First-principles data

Crystal; Symmetry; Method; Result
NiIrGa₂ intermetallic; No. 123; DFT (r2SCAN); states at Fermi level with spin-orbit coupling 0.36 per eV per atom
Y₂Ni₂SiC; No. 71; DFT (r2SCAN); "field gradient Vzz (Y) 10.4 ×10²¹ V/m²; field gradient's asymmetry (Y) 0.32; field gradient Vzz (Ni) -1.35 ×10²¹ V/m²; field gradient's asymmetry (Ni) 0.49; quadrupole coupling size (Ni) 5.28 MHz; highest NQR line (Ni) 2.74 MHz"
Be₃(PO₄)₂·2H₂O; No. 15; r2SCAN shifted to the HSE06 gap; "refractive index at 589 nm (at 37° from c) 1.54; refractive index at 589 nm (at 32° from a) 1.56; refractive index at 589 nm (along b) 1.57"
CaCo2Mn4O12; C2; r2SCAN+U+rVV10; "energy above hull 58 meV/atom; density 4.57 g/cm³"
Na₂AlCrO₄ (sodium aluminum chromium oxide); No. 10; r2SCAN+U; "electrons per atom (filled shells, Al 3p) 0.7; band centre from the valence band top (filled shells, Al 3p) -4.46 eV; electrons per atom (filled shells, Cr 3d) 4.1; band centre from the valence band top (filled shells, Cr 3d) -2.00 eV; electrons per atom (filled shells, O 2p) 5.2; band centre from the valence band top (filled shells, O 2p) -3.19 eV"
C₁₄H₁₀BrN₃; No. 9; r2SCAN+rVV10; formation energy 0.08 eV per atom
Ca₂Ag₃Zn₅ intermetallic; No. 115; DFT (r2SCAN); states at the Fermi level 0.40 per eV per atom
MgTi₄GaC₂ (magnesium titanium gallium carbide); No. 187; DFT (r2SCAN); "mean Bader basin volume (Mg) 12.0 Å³; mean Bader basin volume (Ti) 13.1 Å³; mean Bader basin volume (Ga) 22.2 Å³; mean Bader basin volume (C) 14.3 Å³"
Tl2PbUSe4; P2/m; r2SCAN+rVV10 shifted to the HSE06 gap; "refractive index at 589 nm (at 53° from a) 3.22; refractive index at 589 nm (at 35° from c) 3.24; refractive index at 589 nm (along b) 3.36"
BaRu₂Al₉ intermetallic; No. 191; DFT (r2SCAN); "mean Bader charge (Ba) 1.22 e; mean Bader charge (Ru) -5.35 e; mean Bader charge (Al) 1.05 e"
RhPb; P6/mmm; DFT (r2SCAN); "elastic constant (C11) 206 GPa; elastic constant (C12) 96.6 GPa; elastic constant (C13) 74.1 GPa; elastic constant (C33) 226 GPa; elastic constant (C44) 49.1 GPa"
CuC₁₀N₂H₆I₄Cl₂; No. 2; r2SCAN+rVV10; "electron mass (at 15° from the normal to the bc plane) 4.5 m_e; electron mass (at 14° from [011]) 10 m_e; electron mass (at 7° from [01−1]) 23 m_e"